{"compound": "amorphous Hf2Si2O5N2", "system": "reaction Hf-N + HCl → Hf-Cl + H-N of one molecule with one Hf-N bond, at one 2.12 Å bond picked for a low transition state, with the attacked Hf bonded to 3 O and 2 N, and the leaving N to 1 Si and 2 Hf at angles of 99° and 135° to the bond", "method": "PBE0-D3(BJ) on r²SCAN+rVV10 geometries", "remark": "not checked against measurements; a learned potential made the glass; the search is unsure in glasses with a metal", "encounter complex energy relative to the infinitely separated molecule and glass [eV]": 0.27}
{"compound": "ZrO₂ in the amorphous state", "system": "reaction Zr-O + H2S → Zr-SH + H-O of one molecule with one Zr-O bond, one typical bond, r = 2.04 Å, θ(Zr–O–Zr) = 106°/142° to it, nearest neighbors of attacked Zr: 6 O, of leaving O: 3 Zr", "method": "r²SCAN+rVV10", "remark": "not checked against measurements; a learned potential made the glass; other bonds change too; the search is unsure in glasses with a metal", "encounter complex energy relative to the infinitely separated molecule and glass [eV]": 2.16}
{"compound": "As₂Se₃ in the amorphous state", "system": "reaction As-As + HCl → As-Cl + H-As of one molecule with one As-As bond, at a representative 2.5 Å bond whose attacked As binds 2 Se and 1 As and whose leaving As binds 2 Se and 1 As at 89° and 101° to the bond", "method": "PBE0-D3(BJ) on r²SCAN+rVV10 geometries", "remark": "not checked against measurements; a learned potential made the glass", "encounter complex energy relative to the infinitely separated molecule and glass [eV]": 0.03}
{"compound": "amorphous Nb2O5", "system": "reaction Nb-O + HF → Nb-F + H-O of one molecule with one Nb-O bond, at one 1.9 Å bond picked as typical, with the attacked Nb bonded to 6 O, and the leaving O to 3 Nb at angles of 106° and 131° to the bond", "method": "PBE0-D3(BJ) on r²SCAN+rVV10 geometries", "remark": "not checked against measurements; a learned potential made the glass; other bonds change too; the search is unsure in glasses with a metal", "encounter complex energy relative to the infinitely separated molecule and glass [eV]": -0.26}
{"compound": "Si₂₈B₆P₄O₇₅ glass (a borophosphosilicate with Si, B and P in the atomic proportions 14:3:2)", "system": "reaction B-O + CH3OH → B-OCH3 + H-O of one molecule with one B-O bond, one site chosen for a low-lying TS, bond length 1.38 Å, attacked B neighbors: 3 O, leaving O neighbors: 1 B + 1 Si, B–O–Si angle: 127°", "method": "rev-vdW-DF2 on r²SCAN+rVV10 geometries", "remark": "not checked against measurements; the glass is a bond-switching model", "encounter complex energy relative to the infinitely separated molecule and glass [eV]": -0.60}
{"compound": "amorphous WO3", "system": "reaction W-O + HCl → W-Cl + H-O of one molecule with one W-O bond, at one 1.69 Å bond picked as typical, with the attacked W bonded to 5 O, and the leaving O to 1 W", "method": "PBE0-D3(BJ) on r²SCAN+rVV10 geometries", "remark": "not checked against measurements; a learned potential made the glass; its cells are open ones, with large voids; the search is unsure in glasses with a metal", "encounter complex energy relative to the infinitely separated molecule and glass [eV]": 0.12}
{"compound": "GeSe in the amorphous state", "system": "reaction Ge-Se + HF → Ge-F + H-Se of one molecule with one Ge-Se bond, one typical site, bond length 2.37 Å, attacked Ge bound to 2 Se and 2 Ge, leaving Se bound to 2 Ge with a bond angle of 107°", "method": "r²SCAN on r²SCAN+rVV10 geometries", "remark": "not checked against measurements; a learned potential made the glass; other bonds change too", "encounter complex energy relative to the infinitely separated molecule and glass [eV]": 0.42}
{"compound": "Si₅₂N₅₆H₁₆ model of Si-rich a-SiN:H with 13% hydrogen content", "system": "reaction Si-H + H2 → Si-H + H2 of one molecule with one Si-H bond, for one typical Si–H bond of length 1.48 Å, with Si bound to 1 H and 3 N and the departing H bound to 1 Si", "method": "r²SCAN+rVV10", "remark": "not checked against measurements; the glass is a bond-switching model", "encounter complex energy relative to the infinitely separated molecule and glass [eV]": -0.10}
{"compound": "SiO₂ (amorphous, Si:OH = 6:1, model formula Si₃₆O₇₅H₆)", "system": "reaction Si-O + CH3OH → Si-OCH3 + H-O of one molecule with one Si-O bond, for one representative 1.64 Å Si–O bond, attacked Si coordinated by 4 O, leaving O by 2 Si, Si–O–Si angle 132°", "method": "rev-vdW-DF2 on r²SCAN+rVV10 geometries", "remark": "not checked against measurements; the glass is a bond-switching model; includes a lasting rearrangement of the glass", "encounter complex energy relative to the infinitely separated molecule and glass [eV]": -0.37}
{"compound": "hydrogenated amorphous silicon carbonitride (a-SiCN:H, 21 at.% H, Si₄₆N₃₂C₂₆H₂₈ cell)", "system": "reaction Si-N + HCl → Si-Cl + H-N of one molecule with one Si-N bond, a single 1.73 Å bond taken as typical, Si under attack has 2 Si–N and 2 Si–C bonds, leaving N bridges 3 Si with angles of 121° and 122° to the attacked bond", "method": "r²SCAN on r²SCAN+rVV10 geometries", "remark": "not checked against measurements; the glass is a bond-switching model; this glass's gap and easiest reactions may be those of defects", "encounter complex energy relative to the infinitely separated molecule and glass [eV]": 1.29}
{"compound": "HfAl₂O₅ in the amorphous state", "system": "reaction Hf-O + H2 → Hf-H + H-O of one molecule with one Hf-O bond, at one representative 2 Å Hf–O bond, attacked Hf coordinated by 7 O, leaving O by 1 Al and 2 Hf at 103° and 121° to that bond", "method": "r²SCAN on r²SCAN+rVV10 geometries", "remark": "not checked against measurements; a learned potential made the glass; the search is unsure in glasses with a metal", "encounter complex energy relative to the infinitely separated molecule and glass [eV]": 0.88}
{"compound": "organosilicate glass (SiCOH) with 25% of the bridging O atoms replaced by CH₂ (Si₃₂C₁₆O₄₈H₃₂ supercell)", "system": "reaction Si-C + HBr → Si-Br + H-C of one molecule with one Si-C bond, at a typical Si–C linkage of 1.84 Å, target Si bonded to 3 O and 1 C, leaving C to 2 H and 2 Si, with Si–C–X angles of 110°, 110° and 110°", "method": "rev-vdW-DF2 on r²SCAN+rVV10 geometries", "remark": "not checked against measurements; the glass is a bond-switching model", "encounter complex energy relative to the infinitely separated molecule and glass [eV]": -0.53}
{"compound": "La₂Si₂O₇ in the amorphous state", "system": "reaction La-O + H2 → La-H + H-O of one molecule with one La-O bond, at one 2.36 Å bond selected for low transition-state and product energies, attacked La coordinated by 7 O, leaving O by 3 La, La–O–La angles of 109° and 110° to the breaking bond", "method": "r²SCAN on r²SCAN+rVV10 geometries", "remark": "not checked against measurements; a learned potential made the glass; the search is unsure in glasses with a metal", "encounter complex energy relative to the infinitely separated molecule and glass [eV]": 0.14}
{"compound": "hydrogenated amorphous SiC with 42 atomic percent hydrogen (simulated as Si₄₀C₄₄H₆₀)", "system": "reaction Si-Si + H2S → Si-SH + H-Si of one molecule with one Si-Si bond, at one 2.39 Å bond picked for a low product, with the attacked Si bonded to 2 C and 2 Si, and the leaving Si to 1 H, 2 C and 1 Si at angles of 98°, 116° and 116° to the bond", "method": "r²SCAN+rVV10", "remark": "not checked against measurements; the glass is a bond-switching model", "encounter complex energy relative to the infinitely separated molecule and glass [eV]": 0.32}
{"compound": "amorphous LaAlO3", "system": "reaction Al-O + NH3 → Al-NH2 + H-O of one molecule with one Al-O bond, at one 1.81 Å bond picked as typical, with the attacked Al bonded to 4 O, and the leaving O to 2 Al and 2 La at angles of 94°, 97° and 158° to the bond", "method": "r²SCAN+rVV10", "remark": "not checked against measurements; a learned potential made the glass; other bonds change too; the search is unsure in glasses with a metal", "encounter complex energy relative to the infinitely separated molecule and glass [eV]": 0.45}
{"compound": "HfSiO₄ in the amorphous state", "system": "reaction Si-O + H2S → Si-SH + H-O of one molecule with one Si-O bond, one site chosen for a low-lying TS, bond length 1.63 Å, attacked Si neighbors: 4 O, leaving O neighbors: 1 Si + 1 Hf, Si–O–Hf angle: 121°", "method": "r²SCAN on r²SCAN+rVV10 geometries", "remark": "not checked against measurements; a learned potential made the glass; other bonds change too; the search is unsure in glasses with a metal", "encounter complex energy relative to the infinitely separated molecule and glass [eV]": -0.23}
{"compound": "ZnSnO₃ in the amorphous state", "system": "reaction Sn-O + H2O → Sn-OH + H-O of one molecule with one Sn-O bond, one reaction site chosen for a low transition state: 2.15 Å bond, attacked Sn 6-fold coordinated by O, leaving O linked to 2 Sn and 1 Zn, making angles of 102° and 103° with the bond", "method": "r²SCAN+rVV10", "remark": "not checked against measurements; a learned potential made the glass; other bonds change too; the search is unsure in glasses with a metal", "encounter complex energy relative to the infinitely separated molecule and glass [eV]": -0.52}
{"compound": "amorphous GeSe2", "system": "reaction Ge-Se + NH3 → Ge-NH2 + H-Se of one molecule with one Ge-Se bond, at one 2.35 Å bond picked as typical, with the attacked Ge bonded to 4 Se, and the leaving Se to 2 Ge at an angle of 107° to the bond", "method": "r²SCAN+rVV10", "remark": "not checked against measurements; a learned potential made the glass", "encounter complex energy relative to the infinitely separated molecule and glass [eV]": -0.14}
{"compound": "a-SiOCN (11 at.% H, Si₄₀O₄₀N₁₈C₁₀H₁₄ supercell)", "system": "reaction Si-N + H2S → Si-SH + H-N of one molecule with one Si-N bond, one representative 1.74 Å bond, attacked Si coordinated by 2 O and 2 N, leaving N by 3 Si at 107° and 124° to that bond", "method": "rev-vdW-DF2 on r²SCAN+rVV10 geometries", "remark": "not checked against measurements; the glass is a bond-switching model", "encounter complex energy relative to the infinitely separated molecule and glass [eV]": -0.61}
{"compound": "Y₂O₃ in the amorphous state", "system": "reaction Y-O + NH3 → Y-NH2 + H-O of one molecule with one Y-O bond, low-product bond of 2.33 Å, the attacked Y in 7-fold O coordination, the leaving O in 4-fold Y coordination at 103°, 132° and 139° to the bond", "method": "rev-vdW-DF2 on r²SCAN+rVV10 geometries", "remark": "not checked against measurements; a learned potential made the glass; other bonds change too; the search is unsure in glasses with a metal; includes a lasting rearrangement of the glass", "encounter complex energy relative to the infinitely separated molecule and glass [eV]": 0.34}
{"compound": "ZrSiO₄ in the amorphous state", "system": "reaction Si-O + NH3 → Si-NH2 + H-O of one molecule with one Si-O bond, for cleavage of one typical Si–O bond of length 1.64 Å, Si center bound to 4 O, departing O bound to 1 Si and 2 Zr, angles at O of 113° and 132° to the bond", "method": "r²SCAN on r²SCAN+rVV10 geometries", "remark": "not checked against measurements; a learned potential made the glass; other bonds change too; the search is unsure in glasses with a metal", "encounter complex energy relative to the infinitely separated molecule and glass [eV]": -0.95}
{"compound": "amorphous GeS2", "system": "reaction Ge-S + HCl → Ge-Cl + H-S of one molecule with one Ge-S bond, at one 2.21 Å bond picked as typical, with the attacked Ge bonded to 4 S, and the leaving S to 2 Ge at an angle of 98° to the bond", "method": "r²SCAN on r²SCAN+rVV10 geometries", "remark": "not checked against measurements; a learned potential made the glass", "encounter complex energy relative to the infinitely separated molecule and glass [eV]": 0.50}
{"compound": "a-SiBCN (8 at.% H, Si₂₈B₂₄N₅₄C₈H₁₀ supercell)", "system": "reaction B-N + CH3OH → B-OCH3 + H-N of one molecule with one B-N bond, single 1.45 Å bond chosen for low ETS, 3 N around the attacked B, 1 H and 2 B around the leaving N, whose other bonds make 104° and 118° with this one", "method": "r²SCAN+rVV10", "remark": "not checked against measurements; the glass is a bond-switching model; this glass's gap and easiest reactions may be those of defects", "encounter complex energy relative to the infinitely separated molecule and glass [eV]": -0.79}
{"compound": "a-SiO₂ after densification", "system": "reaction Si-O + HCl → Si-Cl + H-O of one molecule with one Si-O bond, for one representative 1.62 Å Si–O bond, attacked Si coordinated by 4 O, leaving O by 2 Si, Si–O–Si angle 137°", "method": "PBE0-D3(BJ) on r²SCAN+rVV10 geometries", "remark": "not checked against measurements; the glass is a bond-switching model", "encounter complex energy relative to the infinitely separated molecule and glass [eV]": 1.46}
{"compound": "CaMgSi₂O₆ in the amorphous state", "system": "reaction Ca-O + HF → Ca-F + H-O of one molecule with one Ca-O bond, for cleavage of one typical Ca–O bond of length 2.43 Å, Ca center bound to 7 O, departing O bound to 1 Si and 3 Ca, angles at O of 105°, 110° and 117° to the bond", "method": "r²SCAN+rVV10", "remark": "not checked against measurements; a learned potential made the glass; other bonds change too; the search is unsure in glasses with a metal", "encounter complex energy relative to the infinitely separated molecule and glass [eV]": -0.74}
{"compound": "Si₄₂C₁₀O₆₄ model of amorphous silicon oxycarbide containing 9 at.% carbon and no hydrogen", "system": "reaction Si-C + HBr → Si-Br + H-C of one molecule with one Si-C bond, at one bond of length 1.97 Å chosen for a low saddle-point energy, nearest neighbours 2 O and 2 C for the attacked Si and 4 Si for the leaving C (at 84°, 104° and 129° relative to the bond)", "method": "r²SCAN on r²SCAN+rVV10 geometries", "remark": "not checked against measurements; the glass is a bond-switching model", "encounter complex energy relative to the infinitely separated molecule and glass [eV]": 0.05}
{"compound": "TiO₂ in the amorphous state", "system": "reaction Ti-O + H2S → Ti-SH + H-O of one molecule with one Ti-O bond, one typical bond, r = 2.17 Å, θ(Ti–O–Ti) = 102°/112° to it, nearest neighbors of attacked Ti: 6 O, of leaving O: 3 Ti", "method": "PBE0-D3(BJ) on r²SCAN+rVV10 geometries", "remark": "not checked against measurements; a learned potential made the glass; other bonds change too; the search is unsure in glasses with a metal; includes a lasting rearrangement of the glass", "encounter complex energy relative to the infinitely separated molecule and glass [eV]": 3.08}
{"compound": "amorphous In2O3", "system": "reaction In-O + H2 → In-H + H-O of one molecule with one In-O bond, at one 2.11 Å bond picked as typical, with the attacked In bonded to 5 O, and the leaving O to 4 In at angles of 99°, 117° and 126° to the bond", "method": "PBE0-D3(BJ) on r²SCAN+rVV10 geometries", "remark": "not checked against measurements; a learned potential made the glass; other bonds change too; the search is unsure in glasses with a metal", "encounter complex energy relative to the infinitely separated molecule and glass [eV]": 1.38}
{"compound": "amorphous InGaZnO4", "system": "reaction Zn-O + CH3OH → Zn-OCH3 + H-O of one molecule with one Zn-O bond, at one 1.97 Å bond picked for a low transition state, with the attacked Zn bonded to 4 O, and the leaving O to 2 Zn and 2 In at angles of 84°, 113° and 166° to the bond", "method": "rev-vdW-DF2 on r²SCAN+rVV10 geometries", "remark": "not checked against measurements; a learned potential made the glass; other bonds change too; the search is unsure in glasses with a metal", "encounter complex energy relative to the infinitely separated molecule and glass [eV]": 1.17}
{"compound": "Si₄O₅N₂ in the amorphous state", "system": "reaction Si-O + HCl → Si-Cl + H-O of one molecule with one Si-O bond, attacked Si centre linked to 3 O and 1 N, at one 1.64 Å bond selected for a low-lying TS and product, leaving O shared by 2 Si at an angle of 94°", "method": "rev-vdW-DF2 on r²SCAN+rVV10 geometries", "remark": "not checked against measurements; a learned potential made the glass", "encounter complex energy relative to the infinitely separated molecule and glass [eV]": -0.45}